Calculated properties

We ran r2SCAN+rVV10 with HSE06 band edges on a TaS₂ (0001) [P6₃/mmc]/SrGeTeO₆ (0001) [P312] stack (remark: this method failed a lab check: a barrier's change between two metals on one substrate) and found that its electron barrier is 4.15 eV and its hole barrier is 1.09 eV. When a Pt (111) [Fm-3m]/LiTa₃O₈ (110) [C2/c] stack is calculated with r2SCAN+rVV10 with HSE06 band edges (remark: this method failed a lab check: a barrier's change between two metals on one substrate), the electron barrier is 0.844 eV and the hole barrier is 4.06 eV. When monolayer PtTe₂/TaS₂ is calculated with r2SCAN+rVV10 with HSE06 band edges (remark: this method failed a lab check: a barrier's change between two contacts, against spectra), the electron barrier is 1.05 eV and the hole barrier is -0.404 eV. We ran r2SCAN+rVV10 with HSE06 band edges on a ScGe (001) [Cmcm]/AlGaN₂ (010) [Pmc2₁] [wurtzite (10-10)] stack (remark: this method failed a lab check: a barrier's change between two metals on one substrate) and found that its electron barrier is 1.79 eV and its hole barrier is 2.59 eV.